According to r2SCAN+U, Ce9Cu2O20 (I4_1/a) has a bulk modulus K of 181 GPa.
According to HSE06+D3, Cs2SeS4 (C2) has a calculated E_gap of 2.32 eV.
At the r²SCAN level, Ta4Co6Rh5Ir (I-4m2) shows an atomic volume of 13.4 Å3/atom.
At the r²SCAN level, Th3GeSi4 (Amm2) shows a net spin moment of 0.00 μB per atom.